Computed values

We ran r²SCAN on gallium(III) phosphide and found that its formation energy is -0.52 eV/atom. Experiment gives it a formation enthalpy of -102 kJ/mol (cubic).

When RhSi₂P₂ (P2₁) is calculated with the learned potential PET-MAD, at its own relaxed structure and not DFT's, the volume in a learned potential, at its own relaxed structure is 16.25 Å³ per atom, the formation energy in a learned potential, at its own relaxed structures is -0.409 eV per atom and the energy above rivals in a learned potential, at its own relaxed structures is 122 meV per atom.

We ran r2SCAN+rVV10 on Pd₃Cs₄Se₂Br₆ (C2/m) and found that its volume is 34.6 Å³/atom.

When Tc₄ZrSc (F4̄3m) is calculated with r²SCAN, the net magnetic moment is 0.00 μB/atom.